Computed values

- single gas-phase pair of neutral Ru and Ag atoms, lowest-lying state found, measured from the free-atom dissociation limit: scalar-relativistic CCSD(T) (remark: not checked against measurements) energy relative to the separated atoms at R = 1 Å 208.2 eV, energy relative to the separated atoms at R = 1.1 Å 132.1 eV, energy relative to the separated atoms at R = 1.2 Å 85.46 eV, energy relative to the separated atoms at R = 1.3 Å 55.34 eV, energy relative to the separated atoms at R = 1.4 Å 35.85 eV, energy relative to the separated atoms at R = 1.5 Å 23.21 eV
- single gas-phase pair of neutral Ga and Ag atoms, lowest-lying state found, measured from the free-atom dissociation limit: scalar-relativistic CCSD(T) (remark: not checked against measurements) energy relative to the separated atoms at R = 0.7 Å 665.3 eV, energy relative to the separated atoms at R = 0.8 Å 408.0 eV, energy relative to the separated atoms at R = 0.9 Å 257.5 eV, energy relative to the separated atoms at R = 1 Å 164.3 eV, energy relative to the separated atoms at R = 1.1 Å 103.3 eV, energy relative to the separated atoms at R = 1.2 Å 64.30 eV
- Sn–Sn pair (neutral atoms, isolated), lowest-lying state found, measured from the free-atom dissociation limit: scalar-relativistic ωB97M-V (remark: not checked against measurements) energy relative to the separated atoms at R = 0.35 Å 9283.8 eV, energy relative to the separated atoms at R = 0.4 Å 6462.0 eV, energy relative to the separated atoms at R = 0.45 Å 4700.0 eV, energy relative to the separated atoms at R = 0.5 Å 3498.8 eV, energy relative to the separated atoms at R = 0.6 Å 1990.3 eV, energy relative to the separated atoms at R = 0.7 Å 1155.9 eV
- single gas-phase pair of neutral Ar and Y atoms, lowest-lying state found, measured from the free-atom dissociation limit: scalar-relativistic r²SCAN (remark: not checked against measurements) energy relative to the separated atoms at R = 3.25 Å 0.087 eV, energy relative to the separated atoms at R = 3.5 Å 0.045 eV
- single gas-phase pair of neutral Y and I atoms, lowest-lying state found, measured from the free-atom dissociation limit: scalar-relativistic ωB97M-V (remark: not checked against measurements) energy relative to the separated atoms at R = 0.8 Å 618.3 eV, energy relative to the separated atoms at R = 0.9 Å 393.3 eV, energy relative to the separated atoms at R = 1 Å 262.1 eV, energy relative to the separated atoms at R = 1.1 Å 179.9 eV, energy relative to the separated atoms at R = 1.2 Å 125.4 eV, energy relative to the separated atoms at R = 1.3 Å 87.45 eV
- Be–Be pair (neutral atoms, isolated), lowest-lying state found, measured from the free-atom dissociation limit: scalar-relativistic PBE0 (remark: not checked against measurements) energy relative to the separated atoms at R = 0.05 Å 3515.4 eV, energy relative to the separated atoms at R = 0.07 Å 2280.0 eV, energy relative to the separated atoms at R = 0.1 Å 1402.3 eV, energy relative to the separated atoms at R = 0.125 Å 1018.9 eV, energy relative to the separated atoms at R = 0.15 Å 776.4 eV, energy relative to the separated atoms at R = 0.2 Å 490.5 eV
- an isolated pair of neutral S and Bi atoms, lowest electronic state found, relative to the separate atoms: scalar-relativistic LDA (remark: not checked against measurements; lacks spin-orbit coupling, which matters here) energy relative to the separated atoms at R = 1 Å 161.1 eV, energy relative to the separated atoms at R = 1.1 Å 106.2 eV, energy relative to the separated atoms at R = 1.2 Å 70.42 eV, energy relative to the separated atoms at R = 1.3 Å 46.16 eV, energy relative to the separated atoms at R = 1.4 Å 29.39 eV, energy relative to the separated atoms at R = 1.5 Å 17.73 eV
- single gas-phase pair of neutral C and Ni atoms, lowest-lying state found, measured from the free-atom dissociation limit: scalar-relativistic PBE0 (remark: not checked against measurements) energy relative to the separated atoms at R = 1.4 Å -2.333 eV
- an isolated pair of neutral Na and Pt atoms, lowest electronic state found, relative to the separate atoms: scalar-relativistic r²SCAN (remark: not checked against measurements; lacks spin-orbit coupling, which matters here) energy relative to the separated atoms at R = 0.9 Å 157.4 eV, energy relative to the separated atoms at R = 1 Å 98.82 eV, energy relative to the separated atoms at R = 1.1 Å 62.29 eV, energy relative to the separated atoms at R = 1.2 Å 39.32 eV, energy relative to the separated atoms at R = 1.3 Å 24.49 eV, energy relative to the separated atoms at R = 1.4 Å 15.10 eV
- an isolated pair of neutral Ar and Bi atoms, lowest electronic state found, relative to the separate atoms: scalar-relativistic PBE0 (remark: not checked against measurements) energy relative to the separated atoms at R = 0.7 Å 728.5 eV, energy relative to the separated atoms at R = 0.8 Å 449.5 eV, energy relative to the separated atoms at R = 0.9 Å 289.5 eV
- single gas-phase pair of neutral P and Sb atoms, lowest-lying state found, measured from the free-atom dissociation limit: scalar-relativistic MP2 (remark: not checked against measurements; less sure, as one determinant describes the pair poorly; the basis may hold a barely bound electron too tightly) energy relative to the separated atoms at R = 0.4 Å 2636.0 eV
- an isolated pair of neutral Zr and Ta atoms, lowest electronic state found, relative to the separate atoms: scalar-relativistic Hartree-Fock (remark: not checked against measurements) energy relative to the separated atoms at R = 0.35 Å 9832.3 eV, energy relative to the separated atoms at R = 0.4 Å 6748.7 eV, energy relative to the separated atoms at R = 0.45 Å 4744.4 eV, energy relative to the separated atoms at R = 0.5 Å 3353.5 eV, energy relative to the separated atoms at R = 0.6 Å 1754.2 eV, energy relative to the separated atoms at R = 0.7 Å 997.2 eV